Task: estimate the PBEsol on rescaled r²SCAN geometries (VASP) result for Ti substituting for Si at an intrinsic stacking fault (ISF) on (111) in Si (space group Fd-3m) (charge state 0, relative to its bulk site) (remark: not checked against measurements).
Answer: site energy (0.4 Å from the fault's middle, in hexagonal stacking) -0.088 eV and site energy (2.8 Å from the fault's middle, in hexagonal stacking) -0.053 eV

Q: What does rev-vdW-DF2 give for O vacancy in freestanding monolayer BiOCl (remark: not checked against measurements)?
A: The formation energy when neutral (from O2 gas) is 3.96 eV.

Q: What does r²SCAN+rVV10 give for atomic O adsorbed on α-cristobalite SiO2(101) with 4.9 F per nm² (adsorbate loading of 0.61 per nm²) (remark: a bond of the surface opens)?
A: The net Bader charge on the adsorbate is -0.83 e, the vacuum level shift on adsorption is 0.04 eV and the magnitude of the adsorbate's Hirshfeld spin moment is 0.00 μB.

Q: What does PBE0-D3(BJ)//ωB97X-D3(BJ) give for the gas-phase dissociative ionization e⁻ + Si(OH)2(OMe) → Si(OH)(OMe) + OH⁺ + 2 e⁻ (remark: not checked against measurements)?
A: The thermochemical threshold energy at 0 K is 16.37 eV.

Task: estimate the DFT (r2SCAN) result for an O atom (bonded to 3 In; 2.48 Å from the defect) at interstitial H (charge +1; as a hydroxyl; nearest metals Zn at 2.4 Å, In at 2.6 Å, Zn at 2.6 Å, Zn at 2.8 Å and In at 2.9 Å) in amorphous InGaZnO4 of low density (5.24 g/cm³) (remark: such values missed their lab check; a learned potential made the glass).
Answer: quadrupole coupling C_Q of ¹⁷O 4.94 MHz and field-gradient asymmetry η 0.55

Task: estimate the a collision-limit estimate on ωB97M-V//PBE0-D3(BJ) with Lindemann falloff result for the gas-phase reaction CH3C(CH2)OH → CH2C(CH2)OH + H (remark: not checked against measurements).
Answer: log10 of an upper bound on the rate constant in s⁻¹ (300 °C, in 100 Pa of N2) -17.6

Task: estimate the DFT-PBEsol result for Sn-doped rutile TiO₂ (1 Sn replacing Ti in 8 formula units) (fully strained epitaxial (101) film on MoO₂, P1 phase, ideal rutile axes, monodomain, T = 0 K, fixed strain) (remark: the same calculation in r2SCAN+rVV10 missed its lab check; for one orientation of the dopants; the cell is polar, so this may be a frozen ferroelectric's response; r2SCAN+rVV10 missed a lab check of how strain shifts anatase's soft mode; undoped rutile TiO2 comes out much too soft).
Answer: polarization induced by 1 MV/cm (normal to the film, in the softer sense) 11.34 μC/cm² and energy density stored at 1 MV/cm (normal to the film, in the softer sense) 5.69 J/cm³

Task: estimate the r²SCAN+rVV10 result for the band of the O-H stretch of hydrogen-bonded OH2 bonded to Hf (3 modes per cell) on hydroxylated monoclinic HfO2(-111), with 2.3 terminal OH, 2.3 bridging OH and 2.3 H2O per nm² (1.3 nm² cell).
Answer: mean length of the stretching bonds 1.012 Å, Cartesian force constant between the bond's two atoms (along the bond) 29.6 eV/Å² and hydrogen-bond length from H to O 1.64 Å

Q: What does ωB97M-V/SMD//B3LYP-D4 give for the cleavage of the Si-N bond in SiF₃-NHSiH₃ (Si3N4 cluster model) by aqueous F⁻ in the presence of NH₄⁺ (associative reaction path, 1 M etchant as a preformed complex, 3 added explicit waters) (remark: this method missed its lab check)?
A: The Gibbs energy of the reactant complex relative to the separated reactants (25 °C) is 17.5 kJ/mol, the Gibbs energy of the first transition state relative to the separated reactants (Si-F forms, 25 °C) is 18.1 kJ/mol, the Gibbs energy of the first intermediate relative to the separated reactants (adduct, 25 °C) is -34.1 kJ/mol, the Gibbs energy of the second intermediate relative to the separated reactants (adduct, 25 °C) is 2.0 kJ/mol, the Gibbs energy of the third transition state relative to the separated reactants (H transfer, 25 °C) is 3.2 kJ/mol and the Gibbs energy of the third intermediate relative to the separated reactants (adduct, 25 °C) is -30.0 kJ/mol.

Task: estimate the hybrid DFT (HSE06) result for a vacancy of Ga next to a vacancy of N in wurtzite GaN (space group P63mc) (charge +2, spin 1, about Cs symmetry, nucleus: Ga with 4 N at 1.87 to 1.97 Å, 4.67 Å from the atom with the most spin) (remark: the isotropic part lacks core polarization).
Answer: principal ⁶⁹Ga hyperfine value (smallest in size) -9.14 MHz, principal ⁶⁹Ga hyperfine value (middle in size) -11.7 MHz and principal ⁶⁹Ga hyperfine value (largest in size) -11.8 MHz

Q: What does r²SCAN + Boltzmann transport with a constant mean free path give for beta1-Cu₃Al (r²SCAN geometry) (remark: not checked against measurements; the lattice has imaginary phonons at 295 K in one or more functionals)?
A: The transverse orbital magnetoresistance Δρ/ρ (averaged over three axes, with field times mean free path at 100 T nm) is 0.70 %, the transverse orbital magnetoresistance Δρ/ρ (averaged over three axes, with field times mean free path at 1000 T nm) is 17 %, the longitudinal orbital magnetoresistance Δρ/ρ (averaged over three axes, with field times mean free path at 100 T nm) is 0.24 % and the longitudinal orbital magnetoresistance Δρ/ρ (averaged over three axes, with field times mean free path at 1000 T nm) is 7.5 %.

Q: What does HSE06 ΔSCF give for a Zn atom (bonded to 4 O at 1.86 to 2.17 Å; 4.3 Å from the defect's centre; 1.3 Å into the amorphous InGaZnO4 from the interface) at an O vacancy with added H (charge +3; 1.2 Å into the amorphous InGaZnO4 from the interface) in a stack of amorphous SiO₂/amorphous InGaZnO₄ heterostructure (remark: atoms' shifts narrowly missed their lab check; one small model of the interface; includes a wider rearrangement of the stack; atoms move off their sites; the passivant doesn't stay bonded at the defect)?
A: The core-level Zn 2p binding-energy shift (relative to the mean line inside the amorphous InGaZnO4 without the defect) is 1.09 eV.

Q: What does DFT (r2SCAN) give for Si-alloyed polar Pca2₁ ZrO₂ with Si on 6.25% of cation sites (Zr₃₀Si₂O₆₄ SQS (one configuration), (001) film, in-plane strain -3% biaxial, single domain, long axis labelled 1, polarization axis labelled 3 with its sense taken from the fluorite parent) (remark: not checked against measurements; functionals disagree widely)?
A: The piezoelectric constant d33,f of a clamped film (along its normal) is 0.96 pm/V.

Task: estimate the ωB97M-V//ωB97X-D3(BJ) result for the gas-phase reaction Al(CH3CH(CH3)O)(CH3)2 + SiH3NHSiH3 → Al(CH3CH(CH3)O)(N(SiH3)2)(CH3) + CH4 (second reactant: a molecular model of an imide bridge; surface modeled: silicon nitride).
Answer: Eckart tunneling factor at the highest transition state (100 °C) 3.7, Eckart tunneling factor at the highest transition state (200 °C) 2.3, Eckart tunneling factor at the highest transition state (300 °C) 1.7 and Eckart tunneling factor at the highest transition state (400 °C) 1.5

Task: estimate the r²SCAN-D4/SMD//B3LYP-D4 with no outer waters and a literature proton hydration energy result for the aqueous equilibrium [PdCl3(H2O)]⁻ ⇌ [PdCl3(OH)]²⁻ + H⁺ (remark: the same calculation in ωB97M-V/SMD missed its lab check; the method's mean absolute error on like measurements is 4.0 log units).
Answer: pKa at 25 °C 10.7

Q: What does B2GP-PLYP-D3(BJ)//ωB97X-D3(BJ) give for the gas-phase dissociative electron attachment e⁻ + IrCl(OH) → Ir(OH)⁻ + Cl (remark: not checked against measurements; a ground state's spin is unsure)?
A: The thermochemical threshold energy at 0 K is 2.71 eV.

Q: What does scalar-relativistic PBE0 give for an isolated pair of neutral He and Zr atoms (lowest electronic state found, relative to the separate atoms) (remark: not checked against measurements)?
A: The interaction energy (0.07 Å apart) is 9536.6 eV, the interaction energy (0.1 Å apart) is 5579.1 eV, the interaction energy (0.125 Å apart) is 3869.5 eV, the interaction energy (0.15 Å apart) is 2804.9 eV, the interaction energy (0.2 Å apart) is 1626.2 eV and the interaction energy (0.25 Å apart) is 1046.9 eV.

Task: estimate the DFT-PBEsol result for the Y adatom on Al/Y-terminated D019 Al3Y(0001) (unreconstructed) (remark: not checked against measurements; this ideal face wouldn't be stable in equilibrium).
Answer: effective formation energy (against the bulk, stoichiometric crystal at 300 °C) 0.51 eV

Q: What does ωB97M-V//ωB97X-D3(BJ) give for the gas-phase ion-pair formation e⁻ + iPrOH → iPr⁺ + OH⁻ + e⁻ (parent molecule: isopropanol) (remark: not checked against measurements)?
A: The thermochemical threshold energy at 0 K is 9.54 eV.

Task: estimate the rev-vdW-DF2 result for CH3CHCH3 adsorbed on Ni/Si-terminated NiSi(111) (remark: this method missed its lab check).
Answer: formation energy (against CH4(g) and H2(g)) 0.72 eV

Q: What does HSE06 ΔSCF give for an O atom (bonded to 2 Si at 1.61 to 1.62 Å with an angle of 160°; at the interface) in a stack of relaxed Si₀.₂₅Ge₀.₇₅(001) capped with SiO₂ (remark: atoms' shifts narrowly missed their lab check; one small model of the interface; the alloy is an ordered stand-in)?
A: The core-level O 1s binding-energy shift (relative to the mean line inside the amorphous SiO2) is -1.13 eV.

Task: estimate the PBEsol ΔSCF on r²SCAN+rVV10 geometries result for a surface Ru atom (bonded to H, 6 Al and 4 Ru; level with the adsorbate-free surface's top heavy atom) beside reacted SiHCl3 (split into Cl2Si (on Ru), H (on Ru) and Cl (on Al and Ru)) on clean (110)-oriented RuAl surface (coverage = 1.00/nm2) (remark: its lab check passed, but had no case like this; its calibration, in a metal, may not carry over; other products may be lower).
Answer: core-level Ru 3d5/2 binding energy (from the Fermi level, calibrated to one measured line) 278.62 eV

Q: What does r²SCAN-D4//PBE0-D3(BJ) give for the gas-phase reaction Ge(hmds)2 → Ge(hmds) + hmds (hmds: bis(trimethylsilyl)amido) (remark: not checked against measurements)?
A: The bond dissociation enthalpy at 298 K is 324.0 kJ/mol.

Task: estimate the B3LYP-D4/C-PCM result for TS1 of aqueous Si-N scission by HF₂⁻ (silicon nitride modeled as the cluster Si(OH)₂F-NHSiH₃) (3 further explicit waters, etchant at 1 mol/L, associative path; at this point: Si-F forms and H transfer).
Answer: Si-N distance (bond to the leaving group) 1.704 Å, magnitude of the imaginary frequency 145 cm-1, Si-F distance (forming bond) 2.361 Å and angle between the forming bond and the bond to the leaving group 78 degrees